Calculated properties

formula & space group & experimental value & method & density [g/cm³] & energy above competing phases [meV/atom] \\
\hline
GaAsO₄ & C222₁ & GaAsO4 (hexagonal, P3121): density = 4.2 g/cm³ (calculated from X-ray cell) & r2SCAN meta-GGA & 3.90 & 13 \\
Rb2CoBr4 & P21/m & - & r2SCAN+U & 3.62 & -14 \\